Calculated properties

formula & symmetry & case & theory & remark & specific surface energy [J m-2] \\
\hline
HfTi3Bi2P2 & P3m1, no. 156 & (11-20) facet, 7.3 Å film & DFT (PBEsol) & - & 1.60 \\
Co2NiCu & P3m1, no. 156 & (11-20) facet, 4.9 Å film & SevenNet-0 (machine-learned potential) & - & 2.10 \\
PtBiSe & P213, no. 198 & (0 0 1) facet, 6.4 Å film & r2SCAN+SOC & doubtful: it includes the strain energy of another functional's geometry & 0.49 \\
K2NaCrF6 & Fm-3m, no. 225 & (1 1 0) facet, 11.7 Å film & N12 & doubtful: it includes the strain energy of another functional's geometry & 0.42 \\
NaCdAs & Pnma, no. 62 & (0 1 0) facet, 8.9 Å film & r2SCAN+rVV10 & doubtful: it includes the strain energy of another functional's geometry & 0.65 \\
Sr2Pd & I4/mcm, no. 140 & (1 0 0) facet, 11.1 Å film & SCAN+rVV10 & doubtful: it includes the strain energy of another functional's geometry & 0.40 \\
LaRhPtAl2 & P4/nmm, no. 129 & (1 0 0) facet, 8.7 Å film & vdW-DF3-opt1 & doubtful: it includes the strain energy of another functional's geometry & 1.58 \\
Pb2SO4F2 & C2/c, no. 15 & (0 0 1) facet, 4.1 Å film & DFT (PBEsol) & - & 0.25 \\
CsAsH2 & Cm, no. 8 & (0 1 0) facet, 5.9 Å film & DFT (PBEsol) & - & 0.16 \\
TaFeGe & P-62m, no. 189 & (10-10) facet, 5.4 Å film & r2SCAN meta-GGA & doubtful & 2.11 \\
Pb3SnSe3Te & P4mm, no. 99 & (1 1 0) facet, 9.4 Å film & r2SCAN meta-GGA & - & 0.25 \\
Sr2IrAuIn4 & Amm2 & (010) surface, 9.0 Å film & PET-OMat-S (machine-learned potential) & - & 0.73 \\
ScMnRh2 & Fm-3m, no. 225 & (1 1 0) facet, 8.7 Å film & r2SCAN meta-GGA & - & 1.88 \\
Nb2TiC3 & C2/m, no. 12 & (0 1 0) facet, 4.7 Å film & SevenNet-l3i5 (machine-learned potential) & - & 3.00 \\
AlBN2 & P-4m2, no. 115 & (1 0 0) facet, 4.2 Å film & r2SCAN meta-GGA & - & 2.50 \\
Y3Pt2Si3 & Cmcm, no. 63 & (0 1 0) facet, 10.3 Å film & r2SCAN meta-GGA & - & 1.09 \\
YRhAl4Ge2 & R-3m & (11-20) surface, 6.1 Å film & PET-OMAD-S (machine-learned potential) & - & 1.34 \\
Sr2PdCuAs2 & P-6m2 & (11-20) surface, 6.3 Å film & r2SCAN+rVV10 & - & 1.20 \\
TaMnCo2 & Fm-3m & (110) surface, 8.3 Å film & r2SCAN+rVV10 & - & 3.10 \\
Zr3InC & C2/m, no. 12 & (1 1 0) facet, 8.4 Å film & PET-MAD-S 1.6 (machine-learned potential) & - & 1.72 \\
Ag2HgSiSeTe3 & Cm, no. 8 & (0 1 0) facet, 13.1 Å film & HSE06 hybrid DFT & - & 0.27 \\
Zr5Fe4Co & P4/mmm & (110) surface, 4.4 Å film & MACE-MPA-0 (machine-learned potential) & - & 1.66 \\
Ta3MoN4 & P2/m, no. 10 & (1 1 0) facet, 5.0 Å film & HISS & doubtful: it includes the strain energy of another functional's geometry & 2.42 \\
Tl2HgSnTe4 & I-42m, no. 121 & (1 0 0) facet, 12.6 Å film & mBEEF & doubtful: it includes the strain energy of another functional's geometry & 0.10 \\
TiMnSb & Pnma & (100) surface, 13.4 Å film & r2SCAN+rVV10 & doubtful & 1.51 \\
CaYRh2 & P4/mmm & (110) surface, 4.8 Å film & r2SCAN meta-GGA & - & 1.15 \\
CaBi2O4 & C2/m, no. 12 & (0 0 1) facet, 18.3 Å film & SCAN & doubtful: it includes the strain energy of another functional's geometry & 0.28 \\
LaRh2Si2 & I4/mmm, no. 139 & (1 0 0) facet, 6.1 Å film & WC & doubtful: it includes the strain energy of another functional's geometry & 1.88 \\
HfNi6Ge6 & P6/mmm, no. 191 & (10-11) facet, 7.6 Å film & DFT (PBEsol) & - & 1.46 \\
CoCuAl & P21/m, no. 11 & (1 0 0) facet, 7.7 Å film & HSE06 hybrid DFT & doubtful: it includes the strain energy of another functional's geometry & 1.78 \\
InSn2Sb & I-42d, no. 122 & (1 1 0) facet, 9.3 Å film & DFT-LDA & doubtful: it includes the strain energy of another functional's geometry & 0.61 \\
Mn2Fe4Co & R3m & (11-20) surface, 4.9 Å film & DFT (PBEsol) & doubtful & 3.16 \\